Computed values

According to a calculation of effective masses (r²SCAN on HSE06's structure, without spin-orbit coupling), Na₄BiGaO₆ (C2, no. 5) has a ⟨m_h*⟩ of 10.67 m0, a DOS effective mass of electrons m_de of 0.41 m0, a minimum directional electron effective mass of 0.38 m0, an electron effective mass in the heaviest direction of 0.52 m0, an energy separation to the next conduction band at the CBM of 4.03 eV and a m*_DOS,h of 25.04 m0.
At the a calculation of effective masses (r²SCAN on HSE06+D3's structure, without spin-orbit coupling) level, HfSeS (R3m) shows a ⟨m_h*⟩ of 0.44 m0, a DOS effective mass of electrons m_de of 1.27 m0, a minimum directional electron effective mass of 0.35 m0, an electron effective mass in the heaviest direction of 0.63 m0, an energy separation to the next conduction band at the CBM of 3.22 eV and a m*_DOS,h of 1.00 m0.
According to r²SCAN, averaged at 300 K, Ba₃Pb₅S₈ (R3m, no. 160) has a ⟨m_h*⟩ of 0.30 m0.
At the a calculation of effective masses (r²SCAN on HSE06's structure, without spin-orbit coupling) level, K₂SrO₂ (Ibam, no. 72) shows a ⟨m_h*⟩ of 3.83 m0, a DOS effective mass of electrons m_de of 0.47 m0, a minimum directional electron effective mass of 0.39 m0, an electron effective mass in the heaviest direction of 0.54 m0, an energy separation to the next conduction band at the CBM of 3.08 eV and a m*_DOS,h of 4.34 m0.
At the r²SCAN, averaged at 300 K level, PbTiO3 (R3m) shows a ⟨m_h*⟩ of 0.607 m0.
According to r²SCAN, averaged at 300 K, Sr₂BiSbO₆ (R-3, no. 148) has a ⟨m_h*⟩ of 1.18 m0.
At the r²SCAN, averaged at 300 K level, TlInS2 (R-3m) shows a ⟨m_h*⟩ of 0.38 m0.
At the r²SCAN+rVV10, averaged at 300 K level, NbO₂Br (P4/nmm, no. 129) shows a ⟨m_h*⟩ of 1.53 m0.
According to r²SCAN+rVV10, averaged at 300 K, CaMgTe₂ (R-3m, no. 166) has a ⟨m_h*⟩ of 0.57 m0.
According to a calculation of effective masses (r²SCAN on HSE06's structure, without spin-orbit coupling), CdSnO₃ (Pnma, no. 62) has a ⟨m_h*⟩ of 2.55 m0, a DOS effective mass of electrons m_de of 0.20 m0, a minimum directional electron effective mass of 0.20 m0, an electron effective mass in the heaviest direction of 0.21 m0, an energy separation to the next conduction band at the CBM of 3.85 eV and a m*_DOS,h of 2.79 m0.
At the r²SCAN, averaged at 300 K level, CuAl₅Se₈ (F-43m, no. 216) shows a ⟨m_h*⟩ of 1.13 m0.
According to r²SCAN, averaged at 300 K, LiCa₂AgAs₂ (Pmc2₁, no. 26) has a ⟨m_h*⟩ of 0.29 m0.
According to r²SCAN, averaged at 300 K, rhombohedral AgBiSe₂ has a ⟨m_h*⟩ of 0.288 m0.
At the r²SCAN+rVV10, without spin-orbit coupling, averaged at 300 K level, K2TeO3 (P-3) shows a ⟨m_h*⟩ of 2.87 m0.
At the r²SCAN+rVV10, averaged at 300 K level, Tl₄Ba₃S₅ (P-3m1, no. 164) shows a ⟨m_h*⟩ of 0.86 m0.
According to a calculation of effective masses (r²SCAN on HSE06's structure, without spin-orbit coupling), RaBaS₂ (R-3m, no. 166) has a ⟨m_h*⟩ of 1.00 m0, a DOS effective mass of electrons m_de of 1.09 m0, a minimum directional electron effective mass of 0.46 m0, an electron effective mass in the heaviest direction of 0.46 m0, an energy separation to the next conduction band at the CBM of 3.31 eV and a m*_DOS,h of 4.16 m0.
At the r²SCAN+D4, averaged at 300 K level, Hg₂AsCl (P2/m, no. 10) shows a ⟨m_h*⟩ of 0.32 m0.
According to r²SCAN, averaged at 300 K, AuCrSe₄ (P2/m, no. 10) has a ⟨m_h*⟩ of 0.54 m0.
At the r²SCAN, averaged at 300 K level, CaGa₂P₂ (P6₃/mmc, no. 194) shows a ⟨m_h*⟩ of 0.20 m0.
According to a calculation of effective masses (r²SCAN on HSE06+D3's structure, without spin-orbit coupling), 4H-SnSe2 (P63mc) has a ⟨m_h*⟩ of 0.90 m0, a hole effective mass in the lightest direction of 0.41 m0, a hole effective mass in the heaviest direction of 2.20 m0, a m*_DOS,h of 3.48 m0, a separation ΔE between the top valence band and the next lower band at the hole band edge of 0.44 eV and a minimum VB1–VB2 splitting over states near the VBM of 0.06 eV.
At the r²SCAN+rVV10, averaged at 300 K level, RbHgBr₃ (Pnma, no. 62) shows a ⟨m_h*⟩ of 1.03 m0.
According to r²SCAN, averaged at 300 K, rhombohedral Cr₂S₃ has a ⟨m_h*⟩ of 1.17 m0.
At the a calculation of effective masses (r²SCAN on HSE06's structure, without spin-orbit coupling) level, spinel Cd₂SiO₄ shows a ⟨m_h*⟩ of 1.66 m0, a DOS effective mass of electrons m_de of 0.30 m0, a minimum directional electron effective mass of 0.30 m0, an electron effective mass in the heaviest direction of 0.30 m0, an energy separation to the next conduction band at the CBM of 2.04 eV and a m*_DOS,h of 3.29 m0.
According to r²SCAN, averaged at 300 K, LiAsTe₂ (Cc, no. 9) has a ⟨m_h*⟩ of 0.73 m0.
At the a calculation of effective masses (r²SCAN on HSE06's structure, without spin-orbit coupling) level, RbScO₂ (R-3m, no. 166) shows a ⟨m_h*⟩ of 2.00 m0, a DOS effective mass of electrons m_de of 1.46 m0, a minimum directional electron effective mass of 0.59 m0, an electron effective mass in the heaviest direction of 0.76 m0, an energy separation to the next conduction band at the CBM of 2.26 eV and a m*_DOS,h of 8.56 m0.
At the r²SCAN+rVV10, averaged at 300 K level, rock salt CuCl shows a ⟨m_h*⟩ of 1.05 m0. Experiment gives CuCl (F-43m) a hole mass of 2 m_e (from emission band temperature shift, exciton-electron collision emission).
According to r²SCAN, averaged at 300 K, Ca₂GaSbO₆ (P2₁/c, no. 14) has a ⟨m_h*⟩ of 2.85 m0.
According to r²SCAN, averaged at 300 K, TlSeH (I4/m, no. 87) has a ⟨m_h*⟩ of 0.35 m0.
According to r²SCAN, averaged at 300 K, MgBeSe₂ (I-42d, no. 122) has a ⟨m_h*⟩ of 0.89 m0.
At the r²SCAN+rVV10, averaged at 300 K level, Cd(OH)Cl (P6₃mc, no. 186) shows a ⟨m_h*⟩ of 2.16 m0.
At the r²SCAN, averaged at 300 K level, Mg₅Sb₂Te₂ (P-3m1, no. 164) shows a ⟨m_h*⟩ of 0.45 m0.
According to a calculation of effective masses (r²SCAN on HSE06's structure, without spin-orbit coupling), Mg₂SiO₄ (Cmc2₁, no. 36) has a ⟨m_h*⟩ of 2.09 m0, a DOS effective mass of electrons m_de of 0.39 m0, a minimum directional electron effective mass of 0.35 m0, an electron effective mass in the heaviest direction of 0.43 m0, an energy separation to the next conduction band at the CBM of 1.91 eV and a m*_DOS,h of 5.82 m0.